First-principles data

Formula & Space group & System & Method & Average binding energy E$_{b}$ of K in the voids of the host lattice [eV/atom] & Average open-circuit voltage (OCV) for K insertion [V] & Volumetric strain ΔV/V$_{0}$ due to filling with K [%] & Energy of the K-filled structure relative to competing phases [meV per atom] & Magnitude of the volume change per added K atom [Å^3] \\
\hline
Cr$_{3}$Fe$_{2}$K$_{2}$O$_{9}$ & P$\bar{3}$m1 & element: K & r2SCAN+U & 1.86 & 1.86 & 0.1 & 16 & 0.1 \\